DFT results

Q: What does r²SCAN+rVV10 shifted to the HSE06 gap give for PdSeBr2 (space group P-1)?
A: The static index of refraction (electronic only) is 2.96, the ion-clamped dielectric constant is 8.73, the refractive index at 589 nm is 4.01, the optical birefringence (λ → ∞) is 0.559, the birefringence value (Δn) at λ = 589 nm is 0.961 and the direct absorption edge (α = 1 μm⁻¹) is 1.99 eV.

Task: estimate the HSE06 result for RaTcH9 (space group P63/mmc).
Answer: calculated bandgap energy 4.80 eV

Task: estimate the r2SCAN result for FeGeP6 (space group C2/m).
Answer: σ_abs/V for a small spherical nanoparticle in water at λ = 400–700 nm 5.4 μm²/μm³ and σ_abs/V for a small spherical nanoparticle in water at λ = 700–1350 nm 1.9 μm²/μm³

Q: What does r2SCAN give for Hf6CN5 (space group C2/m)?
A: The DOS at the Fermi level (SOC included) is 0.24 per eV per atom and the cohesive energy with SOC is 7.43 eV atom⁻¹.